First-principles data

Within HSE06, the (010) facet of NiCu2Sn4 intermetallic in C2/m (10.3 Å film) is found to have a calculated E_gap of 0.00 eV.
Within LDA, neutral antisite Zn on the Cd sublattice (Zn_Cd) in cadmium zinc selenide (CdZn2Se3) in I-4m2 (30-atom cell, from the pure elements) (remark: doubtful: it includes the strain energy of another functional's geometry) is found to have a formation energy E_f of 0.00 eV.
P substituting for Se (site 1 of 6) in TaWSSe3 in Cm (1 in 12) was studied in HSE06+D3(BJ), where its near-Fermi-level density of states (DOS, window half-width ≈ 0.4 eV) equals 0.245 states/eV per atom.
scandium indium gallium nitride (ScIn3GaN5) in Imm2 was studied in PBEsol (remark: without LO-TO splitting), where its top zone-centre optical mode equals 635 1/cm.
In2Te in P-3m1 was studied in mBEEF, where its near-Fermi-level density of states (DOS, window half-width ≈ 0.4 eV) equals 0.300 states/eV per atom.
AuCu3 in Pmmm was studied in HSE06, where its near-Fermi-level density of states (DOS, window half-width ≈ 0.4 eV) equals 0.232 states/eV per atom.
A sheet of HfTiSSe3 in Pm (2 layers) was studied in r²SCAN+D3(BJ), where its cleaving energy equals 0.40 J m-2.
Within LDA, BaCu8P4 in P-1 is found to have a near-Fermi-level density of states (DOS, window half-width ≈ 0.4 eV) of 0.308 states/eV per atom.
Within HISS, In4Ga3P6As in Cm is found to have a calculated maximum gap around the Fermi energy of 1.413 eV and a calculated ε(lowest unoccupied) − ε(highest occupied) of 1.413 eV.
SiGeBi2Te6 in P31m was studied in PBEsol+D3, where its volume per atom equals 31.2 Å^3/atom.
Cu2NiGeO5 in C2/m was studied in r²SCAN+rVV10, where its highest spin magnetic moment among all atomic sites equals 1.695 Bohr magnetons.
The (101) facet of NbPt3Al2 intermetallic in P4/mmm (8.2 Å film) was studied in r2SCAN, where its nearest-neighbor distance averaged over all atoms equals 2.564 Å, its film thickness (nucleus to nucleus) equals 7.249 Å and its separation of the closest pair of atoms equals 2.482 Å.